Calculated properties

Within r²SCAN, Bi2MgGa (space group P4/mmm) (remark: doubtful: the cell and its end members may not have kept one structure) is found to have a formation energy referenced to the Pm-3m phases of GaBi3 and GaMg3 of -44.61 meV atom⁻¹.